| Compound | Symmetry | Functional | Remark | Formation enthalpy [eV per atom] | experimental value |
|---|---|---|---|---|---|
| Ge₂Sn₂S₃Te | Cm, No. 8 | PBEsol | - | -0.30 | - |
| Zr₂SiC | P6₃/mmc, No. 194 | r2SCAN | - | -0.87 | - |
| cesium hexafluororhenate(IV) (Cs₂ReF₆) | P3̄m1, No. 164 | AM05 | doubtful: it includes the strain energy of another functional's geometry | -2.60 | - |
| silica (SiO₂) | C2/m, No. 12 | LDA | - | -3.09 | SiO2 (alpha quartz, P3121): formation enthalpy = -910.94 kJ/mol |
| MnCr₄Al | F4̄3m, No. 216 | PET-OMat-S (machine-learned potential) | - | 0.08 | - |
| NiAs-type IrSb | - | TM | - | -0.23 | - |
| Sc₃ZnO | Cmcm, No. 63 | LDA | doubtful: it includes the strain energy of another functional's geometry | -1.57 | - |
| PtMn7 | P-6m2 | SevenNet-0 (machine-learned potential) | - | -0.02 | - |